Calculated properties

- amorphous indium gallium oxide with an atomic In:Ga ratio of 1:5, O atom (bonded to 4 Ga; 3.15 Å from the defect) at an O vacancy (charge +2; the missing O was bonded to 3 Ga; nearest metals Ga at 1.8 Å, Ga at 2.0 Å, Ga at 2.3 Å, Ga at 2.5 Å and Ga at 3.2 Å): DFT (r2SCAN) (remark: such values missed their lab check; a learned potential made the glass; includes a lasting rearrangement of the glass) C_Q(¹⁷O) -3.29 MHz, quadrupolar asymmetry parameter η<sub>Q</sub> 0.26
- amorphous In-Ga-Zn oxide (In:Ga:Zn = 1:3:2), O atom (bonded to 3 Ga; 3.94 Å from the defect) at interstitial H (charge +1; as a hydroxyl; nearest metals Zn at 2.3 Å, Ga at 2.3 Å, Zn at 2.8 Å, Ga at 2.9 Å and Ga at 3.0 Å): LAK on r2SCAN geometries (remark: such values missed their lab check; a learned potential made the glass; includes a lasting rearrangement of the glass) C_Q(¹⁷O) 6.07 MHz
- amorphous In-Zn oxide (In:Zn = 1:1), O atom (bonded to 2 In and 2 Zn; 2.79 Å from the defect) at an O vacancy holding one H (charge -1; as H on metal; the missing O was bonded to 1 In and 2 Zn; nearest metals Zn at 1.8 Å, In at 2.4 Å, Zn at 2.4 Å, In at 3.4 Å and Zn at 3.7 Å): HSE06 on r2SCAN geometries (remark: such values missed their lab check; a learned potential made the glass; it may ionize in a larger cell; metals trap two of the electrons, and in HSE06 such forms are almost never as stable as charge +1) C_Q(¹⁷O) -3.73 MHz
- amorphous indium gallium oxide with an atomic In:Ga ratio of 2:1, O atom (bonded to 3 In and 1 Ga; 2.79 Å from the defect) at an O vacancy holding one H (charge -1; as H on metal; the missing O was bonded to 2 In and 2 Ga; nearest metals In at 1.9 Å, Ga at 2.1 Å, In at 2.2 Å, Ga at 2.3 Å and Ga at 3.4 Å): LAK on r2SCAN geometries (remark: such values missed their lab check; a learned potential made the glass; it may ionize in a larger cell; metals trap two of the electrons, and in HSE06 such forms are almost never as stable as charge +1; includes a lasting rearrangement of the glass) C_Q(¹⁷O) 2.91 MHz
- amorphous gallium zinc oxide with an atomic Ga:Zn ratio of 2:1, O atom (bonded to 3 Ga; 3.99 Å from the defect) at an O vacancy (charge 0; the missing O was bonded to 3 Ga; nearest metals Ga at 1.3 Å, Ga at 1.8 Å, Ga at 2.9 Å, Zn at 3.4 Å and Ga at 3.5 Å): HSE06 on r2SCAN geometries (remark: such values missed their lab check; a learned potential made the glass; includes a lasting rearrangement of the glass) C_Q(¹⁷O) 6.13 MHz
- In-Ga-Zn oxide (amorphous, 4:1:1 metal atomic ratio), O atom (bonded to 3 In; 3.16 Å from the defect) at an O vacancy (charge +2; the missing O was bonded to 4 In; nearest metals In at 2.2 Å, In at 2.4 Å, In at 2.5 Å, In at 2.7 Å and In at 3.6 Å): DFT (r2SCAN) (remark: such values missed their lab check; a learned potential made the glass) C_Q(¹⁷O) 5.77 MHz, quadrupolar asymmetry parameter η<sub>Q</sub> 0.48
- amorphous indium gallium oxide with an atomic In:Ga ratio of 3:1, O atom (bonded to 3 In and 1 Ga at 2.01 to 2.28 Å), defect-free, quenched sample 5: HSE06 on r2SCAN geometries (remark: such values missed their lab check; a learned potential made the glass) C_Q(¹⁷O) 2.78 MHz
- In-Ga-Zn oxide (amorphous, 3:2:1 metal atomic ratio), O atom (bonded to 3 In; 2.92 Å from the defect) at an O vacancy holding one H (charge +1; as H on metal; the missing O was bonded to 4 In; nearest metals In at 2.0 Å, In at 2.2 Å, In at 2.2 Å, In at 2.3 Å and Ga at 3.3 Å): HSE06 on r2SCAN geometries (remark: such values missed their lab check; a learned potential made the glass; the sign means little, as η is near 1) C_Q(¹⁷O) 5.61 MHz